Computed values

Task: estimate the ωB97M-V/SMD//B3LYP-D4 with no outer waters result for aqueous-phase [Zn(NH₃)₂(H₂O)₄]2+ (singlet octahedral complex).
Answer: Wiberg bond order of the Zn–NH3 bond 0.17 and Wiberg bond index (WBI) of the Zn–water bond 0.09